DFT results

Ni₄SnBiSb₂ (No. 25), m/n superlattice, m = 1, n = 1 by PET-OMat-S (machine-learned potential) => bulk modulus K 96 GPa